DFT results

Compound	Space group	System	Functional	Remark	Result
Co₂Ni₃	C2/m	-	DFT (PBEsol)	-	bulk modulus 236 GPa
InAlPSb	Cc	-	PET-OMat-S (machine-learned potential)	-	bulk modulus 54 GPa
MgRh₂Ni	I4̄m2	-	hybrid DFT (HSE06)	doubtful: it includes the strain energy of another functional's geometry	energy of formation -0.19 eV/atom
AgAs₂	P2₁/c	(110) surface plane, 11.9 Å film	DFT-LDA	-	calculated band gap 0.00 eV